{"formula": "Mg2PCl", "sg": "R3m, #160", "case": "(0001) in-plane biaxial strain of +1.2%", "xc": "LDA", "remark": "doubtful: the gap is so narrow that the bands may be crossed or inverted", "calculated smallest direct gap [eV]": 0.080}
{"formula": "Cu2ZnSnO4", "sg": "P-3m1", "case": "at 4 GPa", "xc": "LDA", "volume [Å³/atom]": 12}
{"formula": "In4P2NSb", "sg": "Cm, #8", "xc": "PET-MAD-S 1.6 (machine-learned potential)", "elastic Debye temperature [K]": 266.3}
{"formula": "CaHfAu2Sn4", "sg": "P4/mmm", "xc": "PET-OMAD-S (machine-learned potential)", "energy of formation [eV/atom]": -0.4}